Computed values

formula, symmetry, case, functional, remark, surface energy σ [J m-2]
(1 1 -1) La2TiN3 surface, No. 15, -, DFT (r2SCAN), -, 1.19
(0 0 1) NiCd3 surface, No. 136, non-spin-polarized, DFT (r2SCAN), -, 0.97
(10-12) wurtzite HgSe surface, No. 186, -, DFT (PBEsol), -, 0.25
(1 3 0) Ti2Ge3 surface, No. 64, -, DFT (r2SCAN), -, 1.32
(20-21) BaMg2P2 surface, No. 164, -, DFT (r2SCAN), -, 0.68
(0 0 1) AgIn3P2Se2 surface, No. 115, -, r2SCAN+rVV10, may be polar, 1.00
Heusler Ni2MnSb, Fm-3m, (331) surface, DFT (r2SCAN), -, 1.16
ZrMoN2, P4/mmm, (110) surface, DFT (r2SCAN), -, 1.35
B2 HfCo, Pm-3m, (221) surface, DFT (r2SCAN), -, 2.49
(3 3 1) zinc-blende MnTe surface, -, -, DFT (r2SCAN), may be polar, 0.48
(1 1 0) PdAl2 surface, No. 225, -, DFT (r2SCAN), -, 1.39
(4 0 -1) V5Pt surface, No. 12, -, DFT (r2SCAN), -, 3.02
Ta6AlSb, Pm-3, (221) surface, DFT (r2SCAN), -, 2.10
(1 1 2) HoPt5Si surface, No. 123, -, DFT (r2SCAN), -, 1.78
(0 0 1) Mg2AgIn8 surface, No. 123, -, DFT (r2SCAN), -, 0.48
(10-12) Mg2ZnO3 surface, No. 164, -, DFT (r2SCAN), -, 1.00
(0 1 0) Sr3SnS4 surface, No. 65, -, r2SCAN+rVV10, -, 0.50
(0 0 1) Zr2Zn surface, No. 139, -, DFT (r2SCAN), -, 1.61
(1 0 -2) Pb2O3 surface, No. 14, -, DFT (r2SCAN), -, 0.48
FeNiPt6, P4/mmm, (112) surface, DFT (r2SCAN), -, 1.75
(2 1 0) Ti2CrRh surface, No. 123, -, DFT (r2SCAN), -, 2.50
(0 1 0) MnFe2Sn3 surface, No. 65, -, DFT (r2SCAN), -, 1.03
(1 0 2) MnFe2Co3 surface, No. 123, -, DFT (r2SCAN), -, 2.79
(0 1 0) C49-TiSi2 surface, -, -, DFT (r2SCAN), -, 1.80
(1 0 1) AgCd2AlSe4 surface, No. 121, -, DFT (r2SCAN), may be polar, 0.55
(2 1 0) HfWSi surface, No. 62, -, DFT (r2SCAN), -, 2.35
(10-12) NiAs-type TiAs surface, No. 194, -, r2SCAN+rVV10, -, 1.65
(1 1 -1) Mg2Si5N8 surface, No. 9, -, DFT (r2SCAN), may be polar, 2.40
(1 0 0) MnFe6Al3 surface, No. 11, -, DFT (r2SCAN), -, 2.13
Mg3Sb2, P-3m1, (0001) surface, DFT (r2SCAN), -, 0.41
(3 3 1) ThAu2Cd surface, No. 225, -, DFT (r2SCAN), -, 1.13
(1 1 6) HfNi2Al5 surface, No. 139, non-spin-polarized, DFT (r2SCAN), -, 1.84